Simulation summary

When Ge2Te [No. 63] is calculated with r²SCAN, intrinsic part, bands filled at 300 K, the spin Hall conductivity in r2SCAN is 65 ħ/e S/cm and the spin Hall conductivity in r2SCAN with the spin along its own flow is 58 ħ/e S/cm. When hexagonal WC is calculated with r²SCAN, intrinsic part, bands filled at 300 K, the spin Hall conductivity in r2SCAN is -42 ħ/e S/cm and the spin Hall conductivity in r2SCAN with the spin along its own flow is 201 ħ/e S/cm.